crystal & symmetry & case & method & remark & result \\
\hline
Sn3Si & P3m1 & (11-20) surface, 4.4 Å film, hydrogen-capped & DFT-PBE & - & electron affinity (EA) 3.2 eV \\
HfSiO4 & I41/amd & (110) surface, 9.4 Å film & AM05 & doubtful: the pseudopotential, basis or grid may have caused an error & electron affinity (EA) 4.2 eV \\
tetragonal CoNiCu2 & No. 119 & - & SevenNet-0 (machine-learned potential) & - & lowest ω_opt(Γ) (< 0 if imaginary) 141.7 cm⁻¹ \\
RuB2-type OsB2 & - & molybdenum dopant on an osmium site (Mo_Os), substituted fraction x = 1/8 & DFT-PBEsol & - & a-axis lattice constant 2.879 angstrom; cell parameter along the b axis 4.652 angstrom; length of lattice vector c 4.074 angstrom; mean distance between the dopant and its 8 nearest neighbours 2.226 angstrom; per-atom volume change ΔV/V0 -0.012 % \\